Computed values

formula & space group & case & functional & remark & result \\
\hline
bixbyite In$_{2}$O$_{3}$ & - & Zn$_{In}$ defect, charge 0, spin 1/2, on the In site with 6 O at a mean 2.19 Å, about C2 symmetry & PBEsol on HSE06 geometries & a lower, rearranged state exists & total spin population on the In atoms -0.01 electrons; total spin population on the O atoms 0.96 electrons; total spin population on the Zn atoms 0.05 electrons \\
zinc blende ZnSe & - & As$_{i}$ defect, with the pure elements as reservoirs & HSE06 & a lower state may be missing; not checked against measurements & defect formation energy E^f for a mid-gap Fermi level 3.59 eV; preferred defect charge q with the electron chemical potential at mid-gap 1 e; E$_{form}$ at the VBM (q = +1) 2.38 eV; E$_{form}$ at the VBM (q = 0) 3.91 eV; E$_{form}$ at the VBM (q = -1) 5.56 eV \\
gas-phase ion-pair formation e⁻ + AsH2(NHMe) → AsH(NHMe)⁺ + H⁻ + e⁻ & - & - & r²SCAN-D4//ωB97X-D3(BJ) & not checked against measurements & 0 K thermochemical threshold energy 9.20 eV \\
reaction Ru(chd)* → Ru(cyclo[CH2CHCHCHCHCH])* + H* on Ru(10-15) & - & chd: 1,3-cyclohexadiene & harmonic transition-state theory on optB88-vdW//rev-vdW-DF2 & the same calculation in rev-vdW-DF2 missed its lab check on barriers & log10 k$_{fwd}$ (s⁻¹) at 200 °C 10.3; log10 k$_{fwd}$ (s⁻¹) at 300 °C 10.8; log10 k$_{fwd}$ (s⁻¹) at 400 °C 11.1; base-10 logarithm of the per-site reverse rate constant in s⁻¹ at 300 °C and unit coverages 6.1 \\
polar orthorhombic (Pca21) HfO2 with Si on 6.25% of the cation sites & - & (111) film at +1% biaxial strain, one quasi-random Hf30Si2O64 cell, single domain, axis 1 the long one and 3 along the polarization as counted from fluorite & r²SCAN+rVV10 & not checked against measurements & elastic stiffness constant C$_{11}$ 249 GPa; elastic stiffness constant C$_{22}$ 375 GPa; elastic stiffness constant C$_{33}$ 369 GPa; elastic stiffness constant C$_{23}$ 126 GPa; elastic stiffness constant C$_{13}$ 56 GPa; elastic stiffness constant C$_{12}$ 100 GPa \\
gaseous YCl2(NEt2) & - & - & PBE0-D3(BJ) & - & coordination bond length Y-Cl, central atom to ligand 2.471 Å; coordination bond length Y-N, central atom to ligand 2.111 Å; IAO partial charge of the central Y atom 1.27 e; net atomic charge of the central yttrium atom by Bader partitioning 2.12 e \\
gaseous Ru(dmbd)(CO) & - & name: carbonyl(2,3-dimethylbutadiene)ruthenium & B2GP-PLYP-D3(BJ)//ωB97X-D3(BJ) & not checked against measurements & vertical ionisation energy (VIE) 7.44 eV; adiabatic ionisation potential (AIP) 6.92 eV; vertical EA 0.48 eV; adiabatic electron affinity (AEA) 0.79 eV; vertical detachment energy (VDE) of the anion 0.99 eV \\
hydroxylated α-Al$_{2}$O$_{3}$(0001) slab carrying 15.3 bridging OH groups per square nanometer of surface & - & Si atom (in Cl3Si; bonded to 3 Cl, and to O of the surface) of the adsorbed product of the step O-H* + SiCl4 → O-SiCl3* + HCl, coverage 0.73 per nm² & HSE06 ΔSCF on r²SCAN+rVV10 geometries & its lab check passed, but had no case like this; the product may have lower forms & Si 2p3/2 binding energy (referenced to the vacuum level of the adsorbate-free surface, calibrated to one measured line) 107.83 eV \\
dissociation of adsorbed HN(CH$_{3}$)$_{2}$ into adsorbed N(CH$_{3}$)$_{2}$ and H on the Co/Si-terminated CoSi(100) surface & - & - & rev-vdW-DF2 & not checked against measurements & ΔE$_{r}$ (each adsorbed species calculated separately) 0.12 eV \\
gas-phase dissociative ionization e⁻ + Mo(iPrCp)H2 → Mo(iPrCp)H⁺ + H + 2 e⁻ & - & - & PBE0-D3(BJ)//ωB97X-D3(BJ) & not checked against measurements; a ground state's spin is unsure & 0 K thermochemical threshold energy 8.74 eV \\
bare Si(100) in the p(2×2) buckled-dimer reconstruction & - & C atom (bonded to 2 C and N) of intact adsorbed aniline, coverage 0.85 per nm² & r²SCAN ΔSCF on r²SCAN+rVV10 geometries & less sure, as electrons probably drifted into a level that the hole pulls down & C 1s binding energy (referenced to the vacuum level of the adsorbate-free surface, calibrated to one measured line) 290.85 eV \\
wurtzite AlN & P6$_{3}$mc & O$_{i}$ defect, charge +1, 1 unpaired electron, no free-carrier scattering, 1e20 defects/cm³, averaged over directions & PBEsol (partly with r²SCAN force constants) + T-matrix and Boltzmann transport & the same calculation in r2SCAN missed its lab check on dopants that give free carriers; the defect's scattering is probably a little low; leaves out scattering by the defect's spin or reorientation & lattice thermal conductivity κ$_{L}$ at 300 K with the defect modeled as a massless force-constant perturbation 171 W/m·K \\
freestanding (011)-oriented monoclinic ZrO$_{2}$ (P21/c) thin film with a thickness of 7 cation layers & - & bare & r²SCAN+rVV10 & not checked against measurements & surface stress f$_{xx}$ (x along the 5.13 Å cell edge, tensile > 0) -0.39 N/m; surface stress τ transverse to the 5.13 Å unit-cell edge (τ > 0 tensile) 3.63 N/m; absolute off-diagonal component of the surface stress tensor, with one axis along the 5.13 Å cell edge 0.02 N/m \\
O vacancy near the amorphous HfO$_{2}$/amorphous InGa$_{3}$Zn$_{2}$O$_{8}$ interface & - & 1.4 Å into the amorphous InGa3Zn2O8 from interface 1, at a site bonded to 2 Ga + 1 Hf & TASK & one site in one model; shallow levels aren't counted; includes a wider rearrangement of the stack; a lower structure may be missing & stable defect charge from VBM to CBM of amorphous InGa$_{3}$Zn$_{2}$O$_{8}$ 2 e \\
Ru(0001) (bare) versus SiOCH, represented by methylated amorphous SiO$_{2}$ with 2.8 Si–CH$_{3}$ and 1.4 OH per nm² & - & initial uptake of (ethylcyclopentadienyl)(pyrrolyl)ruthenium after the inhibitor acetic acid (100 Pa; a full layer wherever it stays), precursor at 10 Pa & transition-state theory on rev-vdW-DF2//r²SCAN+rVV10 (no better than guessing on published processes) & this method missed its lab check on sticking probabilities; first steps on ideal surfaces, not a film's selectivity; one patch of a glass that a learned potential made; the slab may have a lower form; this approach missed its lab check on selectivity; uptake on Ru(0001) is rough; uptake on SiOCH may be too low & log10 of the uptake selectivity for Ru(0001) over SiOCH (ratio of rates) at 150 °C -55.0; log10 of the uptake selectivity for Ru(0001) over SiOCH (ratio of rates) at 250 °C -45.4; log10 of the uptake selectivity for Ru(0001) over SiOCH (ratio of rates) at 350 °C -38.8 \\
gaseous Cr(acac)⁻ & - & septet, anion of: (acetylacetonato)chromium & ωB97X-D3(BJ) & - & Cr Hirshfeld charge -0.41 e; Hirshfeld charge on the acac ligand -0.59 e; Hirshfeld atomic spin population of chromium 5.78; Hirshfeld spin population on the acetylacetonato ligand 0.22 \\